With r2SCAN, we obtain for a (001)-oriented surface of Ca₂Pd₆Ga intermetallic in C2/m (17.6 Å thick layer) a vacuum work function of 4.76 eV. With TM, we obtain for the (010) surface of Ir2Si in Pnma (4.0 Å film) a vacuum work function of 5.13 eV. With LDA, we obtain for a (010)-oriented surface of Ca₃Ni₂Ga₄ intermetallic in C2/m (8.6 Å thick layer) a vacuum work function of 3.52 eV. With OFR2, we obtain for a (0001)-oriented surface of palladium selenide Pd₂Se₃ in R3̄c (10.9 Å thick layer) a vacuum work function of 5.16 eV. With r2SCAN+SOC, we obtain for a (112̄0)-oriented surface of barium magnesium gold silicide Ba₂MgAu₆Si in R3̄m (10.1 Å thick layer) a vacuum work function of 3.93 eV. With HSE06, we obtain for a (001)-oriented cementite-type Cr₃C surface (6.7 Å thick layer) a vacuum work function of 4.51 eV. Calculations on a (100)-oriented surface of TiCo₈ intermetallic in I4/mmm (11.2 Å thick layer) with r2SCAN (remark: doubtful) yield a vacuum work function of 4.48 eV. With LDA, we obtain for Cl replacing S (next to 2 Hf and 1 Zr) in a sheet of hafnium zirconium titanium sulfide HfZrTiS₆ (8.33% Cl doping) (remark: doubtful) a vacuum work function of 5.57 eV. Calculations on a (110)-oriented surface of Ba₅Ga₂Bi₅ intermetallic in C2/m (4.5 Å thick layer) with r2SCAN yield a vacuum work function of 2.88 eV. With PBEsol, we obtain for the (110) surface of RuPdGa2 in Fm-3m (6.4 Å film) a vacuum work function of 4.87 eV. Calculations on the (001) surface of V5Se2S2 in C2/m (6.4 Å film) with LDA (remark: doubtful) yield a vacuum work function of 3.93 eV. Calculations on a (112̄0)-oriented surface of MgSc₂Pd₄Sn intermetallic in R3̄m (11.4 Å thick layer) with r2SCAN yield a vacuum work function of 3.97 eV. Calculations on a (010)-oriented K₂N₂F surface in C2/m (7.6 Å thick layer) with r2SCAN yield a vacuum work function of 1.03 eV. With optB88-vdW, we obtain for a (112̄0)-cut slab of zirconium tungsten vanadium carbide Zr₂WVC₄ (thickness t ≈ 8 Å) a vacuum work function of 3.88 eV. Calculations on the (11-20) surface of MgSc4AgZn2 in R-3m (11.9 Å film) with r2SCAN+SOC yield a vacuum work function of 3.87 eV. With r2SCAN, we obtain for a (110)-oriented surface of V₄W₃Cr intermetallic in P4/mmm (8.5 Å thick layer) a vacuum work function of 4.85 eV. With PBEsol, we obtain for the (100) surface of BaIrNiAs2 in I-4m2 (4.0 Å film) a vacuum work function of 4.34 eV. With PBEsol, we obtain for a (010)-oriented surface of yttrium carbide YC in C2/m (8.7 Å thick layer) a vacuum work function of 3.22 eV. Calculations on a (110)-oriented surface of Ta₂Mo₃ intermetallic in P4/mmm (6.7 Å thick layer) with HSE06 yield a vacuum work function of 4.75 eV. With vdW-DF-cx, we obtain for a (100)-cut slab of strontium palladium phosphide SrPd₂P₄ (~10 Å thick, indexed on the ordered crystal's axes, outermost P replaced by Sb) a vacuum work function of 3.90 eV. With LDA, we obtain for a (010)-oriented surface of cadmium mercury oxide Cd₅HgO₆ in C2/m (15.0 Å thick layer) a vacuum work function of 5.25 eV. Calculations on a (110)-oriented surface of lithium scandium palladium germanide LiScPdGe in F4̄3m (4.4 Å thick layer) with PBEsol yield a vacuum work function of 3.23 eV. With optB88-vdW, we obtain for a (010)-oriented surface of TiMoAl₂ intermetallic in Imm2 (12.6 Å thick layer) a vacuum work function of 4.40 eV. Calculations on a (100)-oriented surface of RuRhNi₂ intermetallic in I4̄m2 (5.4 Å thick layer) with BLYP yield a vacuum work function of 4.34 eV.